First-principles data

SrAgInF6 (P42nm) by r2SCAN -> bandgap pressure coefficient α_P -54.8 meV/GPa, calculated slope of E_g versus the natural logarithm of volume 3.30 eV, calculated derivative of the smallest direct gap with respect to ln V 3.17 eV, bulk modulus 60.3 GPa
Ra₂La₂NiW₂O₁₂ (R3̄m) by r2SCAN+U -> ΔE_hull 20 meV per atom, crystallographic density D_x 8.56 g/cc
BaAl₂Se₄ (barium aluminum selenide) (I422) by r2SCAN+rVV10 -> minimum aluminum–selenium bond distance d_min 2.40 angstrom, minimum barium–selenium bond distance d_min 3.39 angstrom
La-Zr-Pt compound LaZrPt (P4/nmm) by r2SCAN -> Bader volume averaged over La sites 26.6 Å^3, Bader volume averaged over Zr sites 15.6 Å^3, Bader volume averaged over Pt sites 35.6 Å^3